PBEsol run on ZnMgS₂ (Pna2₁), substitutional oxygen on the sulfur site (site 2 of 2), 1 in 16 finished: a-axis lattice constant = 6.645 angstrom, unit cell dimension b = 7.730 angstrom, unit cell dimension c = 6.273 angstrom, average of the 4 shortest interatomic distances from the doping site = 2.041 angstrom, atomic volume change ΔΩ/Ω0 = -3.492 %
HSE06 run on Zn₇CdS₆Te₂ (P3m1) finished: a-axis lattice constant = 4.004 angstrom, unit cell dimension c = 26.26 angstrom